When gamma-Nb4N3 (space group I4/mmm) (-0.75% biaxial strain in the (110) plane) is calculated with DFT (PBE), the a is 4.396 Å, the unit-cell edge length c is 8.586 Å, the calculated density is 8.279 g/cm3, the average nearest-neighbour interatomic distance is 2.165 Å, the minimum first-shell coordination distance d_min of N is 2.147 Å and the distance from nitrogen to the furthest atom in its first coordination sphere is 2.199 Å. When unstrained Nb4N3 (γ, I4/mmm) is measured, a = 4.386, c = 8.683 Å. When unstrained NbN0.75 (alloy, γ, I4/mmm) is measured, the density is 8.32 g/cm³ (pycnometric).
When Li₂SnWO₆ (space group R3) is calculated with r2SCAN meta-GGA, the average electron effective mass is 0.87 m_e.
We ran DFT (PBE) on CoPd (space group Pmm2) (spins ferromagnetic) and found that its density of electronic states g(E) within roughly 0.2 eV on either side of the Fermi level is 1.013 states/eV per atom, its spin polarization P close to the Fermi level is -72.74 % and its largest local spin magnetic moment μ_spin is 1.936 μB. When CoPd (phase not stated) is measured, the ordered moment is 1.97 μB (for Co, neutron diffraction).
We ran PET-OMat-S (machine-learned potential) on Mn₂AlSb (space group P2₁) (under biaxial strain of -0.8% in the (100) plane) and found that its volume per atom is 15 Å^3/atom.
We ran DFT (PBEsol) on a sheet of Pb2SSe (+2% biaxial strain in its plane) and found that its E_vac − E_CBM is 3.2 eV.
When Sr₂FeTaO₆ (space group P4/mmm) (+1.5% uniaxial strain parallel to [100]) is calculated with SCAN, the total magnetic moment per atom is 0.5 Bohr magnetons per atom.
We ran SevenNet-l3i5 (machine-learned potential) on LiNbO₃ (space group P4/mbm) and found that its total-energy difference E − E_Pm-3m is -57.25 meV per atom.
We ran optB88-vdW on Ni₃IrGe₂Si₂ (space group I4mm) (-3% uniaxial strain parallel to [110]) and found that its density of electronic states g(E) within roughly 0.2 eV on either side of the Fermi level is 0.223 states/eV per atom.
We ran DFT-LDA on Pb₂HfTiO₆ (space group P4mm) (remark: doubtful: it includes the strain energy of another functional's geometry) and found that its E_f is -2.8 eV atom⁻¹.
We ran DFT (PBEsol) on Sr2NbRuO6 (space group P4/mbm) and found that its volume per atom is 12 Å^3/atom.
We ran DFT (PBEsol) on In₂PAs (space group P-4m2) and found that its calculated density is 5.202 g/cm3 and its average nearest-neighbour interatomic distance is 2.577 Å.
We ran DFT (PBEsol) on CTiO₄ (space group F-43m) and found that its volume per atom is 16 Å^3/atom.